Computed values

formula  space group  system  theory  remark  result
ZrSi  Cmmm  on the lattice of TaSi  LDA  -  density of states within about 0.2 eV of the Fermi level 0.494 states/eV per atom; mean Fermi velocity 4.758 10⁵ m/s
GaZn3Au4Ba2  No. 115  (001)-plane biaxial strain: +4.5%, cell clamped out of plane  PBEsol  -  density of states within about 0.2 eV of the Fermi level 0.426 states/eV per atom; mean in-plane stress, positive in tension 4.983 GPa
PdSnTe3Se  No. 156  biaxial ε∥ = +1.5%, (0001) plane  LDA  -  density of states within about 0.2 eV of the Fermi level 0.445 states/eV per atom
Hf4BC3  Pm-3m  +2.4% uniaxial strain along [111]  LDA  -  density of states within about 0.2 eV of the Fermi level 0.260 states/eV per atom; energy relative to the unstrained cell 7.686 meV/atom; uniaxial stress, positive in tension 8.826 GPa
Cd3Ni4Ti  No. 139  -  BEEF-vdW  -  density of states within about 0.2 eV of the Fermi level 0.622 states/eV per atom
Sn3S4SeTe  No. 156  -  PBEsol  -  density of states within about 0.2 eV of the Fermi level 0.187 states/eV per atom
MnIrO4  P2/m  -  MS-B86bl  doubtful  density of states within about 0.2 eV of the Fermi level 0.401 states/eV per atom; spin polarisation near the Fermi level 58.26 %; largest spin moment on one atom 2.991 μB
MAX-phase GaTi2N  -  +1.6% [1-100] uniaxial strain  MS1  -  density of states within about 0.2 eV of the Fermi level 0.402 states/eV per atom
Mo3CrC2N2  No. 156  -  r²SCAN  -  density of states within about 0.2 eV of the Fermi level 0.371 states/eV per atom; shear modulus (Hill average) 247.6 GPa; Young's modulus (Hill average) 604.9 GPa; elastic constant C11 633.6 GPa; elastic constant C12 177.8 GPa; elastic constant C13 211.3 GPa
CrMgCl6  No. 148  -  PBEsol  -  density of states within about 0.2 eV of the Fermi level 0.522 states/eV per atom; spin polarisation near the Fermi level 99.90 %; largest spin moment on one atom 2.194 μB
Al2CuIr  No. 67  -  PBEsol  -  density of states within about 0.2 eV of the Fermi level 0.083 states/eV per atom
RuTa3  No. 123  -  HSE06  -  density of states within about 0.2 eV of the Fermi level 0.267 states/eV per atom; mean Fermi velocity 8.187 10⁵ m/s